Calculated properties

W substituting for Al at the coincidence interface of Al3Sc(111) with Ta-terminated WC-type TaN(0001), one solute atom per 0.87 nm², matched at 1:4 surface cells, rotated by 0°, TaN strained by -1.6% and -1.6% by DFT-r2SCAN (remark: not checked against measurements; an idealized interface, with no sites tried inside the TaN) → segregation energy from a substitutional site in bulk Al3Sc (negative if bound) (most stable site) 0.03 eV
bare (0001)-oriented Ru, band of the skeletal bend at N bonded to two C and two Ru (mixed with the rock of CH3 bonded to N; symmetric Ru-N stretch of N bonded to two C and two Ru; the highest in wavenumber of 3 such; one mode per cell) at the reacting site before the step NMe2* → NMe* + CH3* (earlier: NMe2 is adsorbed alone), A_cell = 1.0 nm² by rev-vdW-DF2 (remark: such values missed their lab check in r2SCAN+rVV10) → harmonic wavenumber 503 cm-1
single Mn adatom on the diamond(111)–H surface at full termination, one H per top C site by r2SCAN+rVV10 (remark: this method missed its lab check on barriers; the search for paths was incomplete; a saddle lies slightly off the traced path) → hopping diffusion barrier in the easiest direction 0.003 eV
the aqueous cleavage of the Si-N bond of SiF3-NHCH3 (a cluster model of SiCN) by HF2⁻, 3 further explicit waters, etchant at 1 mol/L, an alternative to the lowest path found, associative path by DLPNO-CCSD(T)/CBS//B3LYP-D4 plus ωB97M-V/SMD solvation (remark: this method missed its lab check; ωB97M-V's Si-N barriers are far below those from measured etch rates) → Gibbs energy barrier at 25 °C (largest rise from the reactants or any minimum reached first) 59.9 kJ/mol
Rh(hfac)(CO)2 adsorbed on Rh(111) precovered with 10.2 Si per nm², 1.57 nm² cell, hfac: hexafluoroacetylacetonate by rev-vdW-DF2 (remark: the surface itself rearranges) → net Bader charge on the adsorbate -2.21 e, work function change on adsorption -0.05 eV, highest harmonic wavenumber of the adsorbate 3098 cm-1
NH₂/NH-terminated a-Si₃N₄ (4.3 NH₂ nm⁻², 4.3 NH nm⁻²), etch step (*N)3Si(NH2) + HCl(g) → (*N)3SiCl + NH3(g) (HCl replacing NH2), Si site with initial Si-N bond lengths of 1.73, 1.73, 1.79 and 1.79 Å, cleavage of the 1.73 Å bond, 1.16 nm² surface cell by rev-vdW-DF2//r2SCAN+rVV10 (remark: r2SCAN+rVV10 missed its lab check on barriers; a higher saddle may lie on the way; a proton is already shared or passed in the adsorbed state; its edge-sharing tetrahedra may be unusually reactive; one patch of a glass that a learned potential made; one site of one small amorphous model; the saddle covers only a later part of the step; the surface is metastable, as it has a lower form) → activation barrier (from the adsorbed state) 1.13 eV
polar orthorhombic (Pca21) Hf0.5Zr0.5O2 with Sr on 6.25% of the cation sites and compensating vacancies on 3.12% of the O sites, (001) film at 0% biaxial strain, one quasi-random Hf15Zr15Sr2O62 cell, uniform polarization reversal with the polar and spacer layers swapping roles by r2SCAN+rVV10 → mean travel of the anions relative to the cations 0.457 Å, effective charge of an anion over its travel -1.98 e
amorphous InGaZnO₄ with an amorphous SiO₂ overlayer, O vacancy with added Cl (charge +1; 3.3 Å into the amorphous InGaZnO4 from the interface; nearest its centre are Cl at 0.0 Å, Zn at 2.4 Å and Ga at 2.4 Å) in a stack by PBEsol on HSE06 geometries (remark: atoms' shifts narrowly missed their lab check; one small model of the interface; includes a wider rearrangement of the stack) → initial-state O 1s binding-energy shift caused by the defect (one atom 3.1 Å from the defect's centre, the lower in value of 2 sorts there) -0.23 eV, initial-state O 1s binding-energy shift caused by the defect (one atom 3.1 Å from the defect's centre, the higher in value of 2 sorts there) 0.15 eV, initial-state Zn 2p binding-energy shift caused by the defect (one atom 3.2 Å from the defect's centre) 0.16 eV, initial-state Ga 2p binding-energy shift caused by the defect (one atom 3.2 Å from the defect's centre) 0.10 eV, initial-state O 1s binding-energy shift caused by the defect (one atom 3.2 Å from the defect's centre) 0.12 eV, initial-state O 1s binding-energy shift caused by the defect (one atom 3.3 Å from the defect's centre, the lower in value of 2 sorts there) 0.23 eV
non-crystalline Ga-Zn oxide of metal composition Ga:Zn = 2:1, Ga atom (bonded to 4 O; 2.71 Å from the defect) at interstitial H (charge -1; as a hydroxyl; nearest metals Ga at 2.5 Å, Zn at 2.5 Å, Ga at 2.5 Å, Ga at 2.7 Å and Ga at 2.8 Å) by DFT-r2SCAN (remark: not checked against measurements; a learned potential made the glass; metals trap two of the electrons; without the cell's charged background, about 0.2 eV higher per unit of positive charge; with the core hole its sign may differ) → initial-state Ga 1s binding-energy shift (relative to its element's mean in the defect-free film) -0.33 eV, initial-state Ga 1s binding-energy shift (relative to the same atom without the defect) -0.26 eV
gas-phase ligand transfer SiH₂Br₂ + SiH₄ → SiH₃Br + SiH₃Br by ωB97X-D3(BJ) → reaction entropy at 298 K and 1 bar 10.6 J/(mol K), zero-point contribution to the reaction enthalpy 2.1 kJ/mol
wurtzite aluminum nitride, defect pair of a silicon-on-aluminum substitution and a zinc-on-aluminum substitution, charge +1, spin 1/2, about C1 symmetry, nucleus: Al with 4 N at 1.87 to 1.90 Å, 1.9 Å from the atom with the most spin by PBEsol on HSE06 geometries (remark: the isotropic part lacks core polarization) → isotropic ²⁷Al hyperfine coupling a -15.3 MHz, axial ²⁷Al hyperfine coupling b (A∥ = a + 2b) 0.59 MHz
a single Ge adatom on monolayer 1T-PtSe2 by transition-state theory on PBEsol with r2SCAN+rVV10's prefactor (remark: the same calculation in r2SCAN+rVV10 missed its lab check on barriers) → rate per path of hopping in the easiest direction (25 °C) 1.5 s⁻¹, rate per path of hopping in the easiest direction (100 °C) 500 s⁻¹, rate per path of hopping in the easiest direction (250 °C) 380000 s⁻¹, rate per path of hopping in the easiest direction (400 °C) 1.5e+07 s⁻¹
2H-MoSe2 (P63/mmc) with I on 6.25% of the Se sites (2.0×10²¹ cm⁻³), bulk layered crystal, periodic array of neutral dopants, at the undoped r2SCAN+rVV10 lattice, no spin-orbit coupling by TASK on r2SCAN+rVV10 geometries (remark: not checked against measurements) → magnetic moment per dopant 0.53 μB, magnetic moment on I 0.03 μB, magnetic moment on I's neighbors 0.61 μB
cubic aluminum phosphide, rhodium-on-aluminum substitution by r2SCAN with HSE06 band edges (remark: less sure for a partly filled d or f shell) → transition level above valence band (0/-1) 1.67 eV, transition level below conduction band (0/-1) 0.61 eV
the product complex of the gas-phase protolysis WCl6 + (CH3)3CNH2 → W((CH3)3CNH)Cl5 + HCl, singlet by ωB97X-D3(BJ) → H-Cl distance (bond that the reaction forms) 1.77 Å, H-Cl Mayer bond order (bond that the reaction forms) 0.49
gas-phase oxidative addition of NH₃ to the iridium complex Ir(hfac)(CO)₂, yielding IrH(hfac)(NH₂)(CO)₂, hfac: hexafluoroacetylacetonate by ωB97X-D3(BJ) → N-H distance (broken bond, in the product) 2.57 Å, N-H Mayer bond order (broken bond, in the product) 0.00, Ir-N distance (new bond in the product) 2.02 Å, Ir-N Mayer bond order (new bond in the product) 0.86, Ir-H distance (new bond in the product) 1.57 Å, Ir-H Mayer bond order (new bond in the product) 0.88
bond-breaking step CH₃CH(CH₃)OH* → CH₃C(CH₃)OH* + hydrogen adatom on molybdenum (110) with a preadsorbed PF₃ density of 3.6 nm⁻², lateral cell area: 1.12 nm² by harmonic transition-state theory on RPBE//rev-vdW-DF2 (remark: may be too fast, as any rise to the separated fragments isn't counted) → log10 of the forward rate constant in s⁻¹ (200 °C) -0.6, log10 of the forward rate constant in s⁻¹ (300 °C) 1.6, log10 of the forward rate constant in s⁻¹ (400 °C) 3.2
Zn-doped polar orthorhombic Hf₀.₅Zr₀.₅O₂ (Pca2₁) with Zn on 3.12% of cation sites and charge-compensating vacancies on 1.56% of O sites, (111) film, +2% biaxial strain, one Zr₁₆Hf₁₅ZnO₆₃ SQS by DFT (LDA) (remark: not checked against measurements) → lattice constant a 5.238 Å, lattice constant b 5.039 Å, lattice constant c 5.053 Å
Ni(111) (clean surface), ordered monolayer of the thiol C12H23F3S (R-SH → RS* + ½ H2, R = 12,12,12-trifluorododecyl), 4.81 × 10¹⁴ molecules/cm², 1 per cell by optB88-vdW on rev-vdW-DF2 geometries (remark: not checked against measurements; noisy by about 0.05 eV) → work function of the uncoated surface 5.39 eV
second intermediate species formed as HF splits the zirconium–oxygen bond of Zr(OH)₃-OZr(OH)₃ (a cluster mimicking ZrO₂) in aqueous solution, 4 further explicit waters, etchant at 1 mol/L, a path on which the metal first binds the new group; at this point: with the bond whole and a new group other than water on the metal by ωB97M-V/SMD//B3LYP-D4 → Zr-O Wiberg bond order (bond to the leaving group) 0.42, intrinsic atomic orbital charge on the central Zr 1.77 e, intrinsic atomic orbital charge on the leaving O -0.83 e, Zr-F Wiberg bond order (new bond) 0.61
zinc-blende indium phosphide (space group No. 216), interstitial zirconium, at the lowest point of the migration energy curve by DFT-PBEsol (remark: the same calculation in r2SCAN missed its lab check) → relaxation volume (charge +4, Fermi level at the valence band top) 37.3 Å³, relaxation volume (charge +4, Fermi level at the conduction band bottom) 88.7 Å³
bare (111) facet of bixbyite-structured Y₂O₃, ligand transfer O* + SiF4 → O-SiF3* + F*, which hands F to a top Y atom (originally bonded to 5 O), A = 1.94 nm² per surface cell by r2SCAN+rVV10 (remark: not checked against measurements; the ligand ends on another atom) → reaction energy (from the separated reactants to the product) -2.87 eV
H-Si(100) surface (2×1, 1 H on each dimer atom), etch step (*Si)2(*SiH)Si• + COF2(g) → (*Si)2(*SiH)SiF + COF(g) (the dangling bond taking F from COF2), 1.18 nm² slab model by HSE06-D3(BJ)//r2SCAN+rVV10 with a ωB97M-V cluster correction (remark: r2SCAN+rVV10 missed its lab check on barriers; semilocal DFT tends to lower or remove radicals' barriers) → activation barrier (from the adsorbed state) 1.45 eV, transition-state energy (relative to the separated reactants) 1.25 eV, reverse barrier (from the adsorbed products) 1.99 eV, overall barrier (largest rise from any state to a later one, desorption included) 1.45 eV
tungsten interstitial in amorphous Si₃N₄, charge state 0, averaged over cells by PBEsol on r2SCAN geometries (remark: not checked against measurements; a learned potential made the glass; the guest binds to a flaw of the glass in some cells; a saddle is unconfirmed; a lower path may be missing; the glass settles at the lowest site, which raises the barrier) → barrier to migrate 10 Å from its lowest site 4.83 eV
bare TiN(100), ordered monolayer of the thiol C11H25NS (R-SH → RS* + ½ H2, R = 11-aminoundecyl), 3.2 molecules per nm², 2 per cell by r2SCAN+rVV10 on rev-vdW-DF2 geometries (remark: not checked against measurements) → reaction energy per molecule (from the uncoated surface and the gas, negative if favourable) -2.31 eV, work function of the uncoated surface 2.79 eV
O vacancy close to the o-HfO₂(100)/a-SiO₂ heterointerface, at a depth of 1.8 Å inside the orthorhombic HfO₂, measured from interface 1, with 3 Hf nearest neighbours by TASK (remark: one site in one model; a metastable level in HSE06; the same calculation in HSE06 missed its lab check) → transition level above valence band of orthorhombic HfO2 (+1/0) 3.65 eV, transition level above valence band of orthorhombic HfO2 (0/-1) 4.68 eV, transition level above valence band of orthorhombic HfO2 (-1/-2) 4.34 eV
perovskite-type BaZrO₃ incorporating 1 Y on the Zr sublattice and 1 H in the interstices per 8 formula units, lowest-energy configuration found, zero stress, space group P1, pseudocubic axes with a ≤ b ≤ c by DFT (LDA) (remark: the same calculation in r2SCAN+rVV10 missed its lab check; the cell is polar, so this may be a frozen ferroelectric's response) → soft-mode frequency along a 108 cm-1, soft-mode frequency along b 191 cm-1, soft-mode frequency along c 135 cm-1, soft-mode share of the ionic permittivity along a 0.14, soft-mode share of the ionic permittivity along b 0.19, soft-mode share of the ionic permittivity along c 0.16
ordered Hf₀.₅Zr₀.₅O₂ (space group No. 7), defect pair of an aluminum-on-zirconium substitution and a tungsten-on-hafnium substitution, polar orthorhombic phase, Hf and Zr in alternate (001) planes, charge -2, spin 3/2, about C1 symmetry, nucleus: W with 6 O at 2.08 to 2.24 Å, part of the defect and with the most spin by PBEsol on HSE06 geometries (remark: transition-metal guests' couplings missed their lab check; much of the isotropic part may be the PAW potential's error; the PAW potential made test molecules' isotropic parts too large; the orbital term is left out, and may be large; the isotropic part lacks core polarization) → isotropic ¹⁸³W hyperfine coupling a -73.8 MHz
the reaction SiH3CH3* → SiH2CH3* + H* on Si/Ti-terminated Ti5Si3(0001) by RPBE//rev-vdW-DF2 (remark: the program warned about an electronic state; it probably has a faster way to split) → activation barrier from the adsorbed reactant 0.49 eV, energy of the transition state relative to the gas-phase reactant -1.17 eV
Ge(111) with each topmost Ge atom capped by a single H, band of the torsion of CH3 bonded to N (mixed with the skeletal bend at Hf bonded to Ge and three N; Hf-N stretch of N bonded to two C and Hf; 5 modes per cell) at the reacting site after the step Ge-H* + Hf(NMe2)4 → Ge-Hf(NMe2)3* + HNMe2, A_cell = 1.2 nm² by DFT-PBEsol (remark: not checked against measurements; the product may have lower forms) → infrared intensity (per cell, field normal to the surface) 9.3 km/mol
theta-alumina, defect pair of a fluorine-on-oxygen substitution and a nitrogen-on-oxygen substitution, charge +1, spin 1/2, on the O site with 3 Al at a mean 1.83 Å and the O site with 3 Al at a mean 1.79 Å, about C1 symmetry, nucleus: N with 3 Al at 1.83 to 1.88 Å, part of the defect and with the most spin by DFT-HSE06 → isotropic ¹⁴N hyperfine coupling a 24.1 MHz, axial ¹⁴N hyperfine coupling b (A∥ = a + 2b) 40.0 MHz, quadrupole coupling eQVzz/h of ¹⁴N 5.55 MHz, field-gradient asymmetry η 0.13, net spin on the atom (in its Voronoi cell) 0.853 electrons, net s spin on the atom (in its PAW sphere) 0.020 electrons
non-crystalline In-Ga oxide of metal composition In:Ga = 1:2, O atom (bonded to 3 Ga; 2.28 Å from the defect) at interstitial H (charge -1; as H on metal; nearest metals In at 1.8 Å, In at 1.9 Å, Ga at 2.6 Å, Ga at 3.0 Å and Ga at 3.1 Å) by HSE06 on r2SCAN geometries (remark: such values missed their lab check; a learned potential made the glass; usually not the lowest form at this charge; includes a lasting rearrangement of the glass) → quadrupole coupling C_Q of ¹⁷O 6.88 MHz